DFT results

silicon (100)-(2×1) with a single hydrogen on each dimer atom, etch step Cl2(g) → Cl (held as an anion, near the surface but with no covalent bond to it) + Cl (on its neighbour Si), with the surface's Si-Si parted (the first reaction of Cl2 near the Si-Si back bond of (*Si)2(*SiH)SiCl), 1.18 nm² cell | rev-vdW-DF2//r2SCAN+rVV10 (remark: not checked against measurements; a structure isn't fully relaxed) | E_ads of the reactant prior to reaction (more negative = stronger binding): -0.28 eV | reaction energy relative to the separated reactants: -0.53 eV
Ge(100) (2×1) surface with two H per dimer, one on each dimer atom, reaction Ge-H* + Zr(NMe2)4 → Ge-NMe2* + ZrH(NMe2)3 (ligand's swap with surface hydrogen), 1.28 nm² cell | HSE06-D3(BJ)//r2SCAN+rVV10 (remark: not checked against measurements) | adsorption energy before reaction, E(adsorbed) − E(separated): -0.85 eV | reaction energy after desorption of the gaseous product, relative to the separated reactants: 0.77 eV | energy of the adsorbed products relative to the separated reactants, before desorption: -0.52 eV | energy cost of desorbing the gaseous product from the surface: 1.29 eV
α-cristobalite SiO2(101) with 4.9 OCH3 per nm², etch step (*O)3Si(OCH3) + HF(g) → (*O)3SiF + CH3OH(g) (HF replacing OCH3), 1.63 nm² cell | r2SCAN+rVV10 (remark: not checked against measurements) | E_ads = E(surface + reactant) − E(surface) − E(reactant): -0.56 eV | relative energy of the separated products (separated reactants = 0): -0.29 eV | reaction energy before product desorption (relative to isolated reactants): -0.72 eV | energy required to desorb the volatile reaction product: 0.43 eV
chlorinated α-Al2O3(0001) surface: 5.1 terminal Cl per nm², 5.1 bridging OH per nm², reaction O-H* + SiH2Cl2 → O-SiH2Cl* + HCl (first ligand exchange), 1.37 nm² cell | RPBE//r2SCAN+rVV10 (remark: not checked against measurements) | E(pre-reaction complex) − E(surface) − E(gas-phase reactant): 0.46 eV | ΔE from infinitely separated reactants to infinitely separated products: 2.52 eV | overall reaction energy at the most favourable site found (isolated reactants → isolated products): 2.04 eV | reaction energy ΔEr before product desorption, referenced to the separated reactants: 2.81 eV | ΔE for desorption of the volatile product: -0.29 eV
β-Si3N4(0001) with 6.0 NH2 and 6.0 NH per nm², etch step (*N)2(*NH)SiH + HF(g) → (*N)2(*NH)SiF + H2(g) (HF replacing H), 1.50 nm² cell | RPBE//r2SCAN+rVV10 (remark: not checked against measurements) | E_ads = E(surface + reactant) − E(surface) − E(reactant): -0.42 eV